Computed values

When a short-circuited Ag(111)/wurtzite GaN(0001)/Ag(111) capacitor (8 cation planes thick, fcc Ag strained to fit the film, abrupt single-domain model, at the interface that the polarization points away from) is calculated with r2SCAN+rVV10 (remark: not checked against measurements), the 2D density of N(film)···Ag(electrode) close contacts is 14.7 per nm², the shortest N(film)–Ag(electrode) distance is 2.22 Å, the ⟨d⟩ of N(film)–Ag(electrode) contacts is 2.39 Å, the 2D density of Ga(film)···Ag(electrode) close contacts is 14.7 per nm², the shortest Ga(film)–Ag(electrode) distance is 2.81 Å and the ⟨d⟩ of Ga(film)–Ag(electrode) contacts is 2.99 Å.